DFT results

Calculations on a neutral vacant Ga site in Fe3Ga (Pm-3n, no. 223) (32-atom cell, Ga-rich) with DFT-PBEsol yield an E_f of 3.3 eV.

With r²SCAN+rVV10, we obtain for a neutral Ga vacancy (site 1 of 2) in InGaSb2 (C222) (36-atom cell, from the pure elements) an E_f of 0.5 eV.

Calculations on a neutral vacant Sb site (site 5 of 6) in a sheet of Sb6S4Te5 (30-atom cell, from the pure elements) with MS0 (remark: doubtful: it includes the strain energy of another functional's geometry) yield an E_f of 1.2 eV.

Calculations on a neutral vacant Pd site (4-fold site) in Pd6Ge2S (P31m, no. 157) (27-atom cell, from the pure elements) with r²SCAN+SOC yield an E_f of 0.7 eV.